Computed values

Within DFT-r2SCAN, neutral Li at an interstitial site in Ga5InP3As3 in P3m1, #156 (36-site supercell, all Δμ = 0 relative to the elemental phases) is found to have an E_f of 0.5 eV. Within DFT-HSE06, a neutral Cu-on-Au antisite in Cu4AuZr in F-43m, #216 (24-site supercell, all Δμ = 0 relative to the elemental phases) (remark: doubtful: it includes the strain energy of another functional's geometry) is found to have an E_f of 1.0 eV. A neutral Se-on-Te antisite (site 3 of 3) in ordered PtS0.5Se0.75Te0.75 in Pm, #6 (24-site supercell, all Δμ = 0 relative to the elemental phases) was studied in rMS-RPBEl (remark: doubtful: it includes the strain energy of another functional's geometry), where its E_f equals 0.1 eV. A neutral Ge-on-vanadium antisite (site 2 of 3) in V3TiC2Ge2 in P3m1, #156 (32-site supercell, all Δμ = 0 relative to the elemental phases) was studied in r²SCAN+D3(BJ)-ATM, where its E_f equals 4.9 eV.